When AgBa (Pnma, No. 62) is calculated with r²SCAN, the compression modulus is 24 GPa.